DFT results

Al2CoMn in I4/mmm; r2SCAN meta-GGA; crystallographic density Dx: 5.56 g/cm3; energy above the convex hull of competing phases: 80 meV atom⁻¹; cohesion energy: 4.14 eV atom⁻¹; density of states at the Fermi level: 0.40 per eV per atom
RaTm2O4 in Cmcm; r2SCAN meta-GGA; crystallographic density Dx: 9.52 g/cm3; energy above the convex hull of competing phases: 85 meV atom⁻¹
PbFCl-type zirconium oxide sulfide; r2SCAN meta-GGA; crystallographic density Dx: 5.60 g/cm3; energy above the convex hull of competing phases: 29 meV atom⁻¹; cohesion energy: 6.60 eV atom⁻¹; vs expt.: ZrOS (cubic, P213): density = 4.87 g/cm³
Hf3C2Cl2 in R-3m, no spin; r2SCAN meta-GGA; crystallographic density Dx: 8.96 g/cm3; cohesion energy: 6.79 eV atom⁻¹; density of states at the Fermi level: 0.186 per eV per atom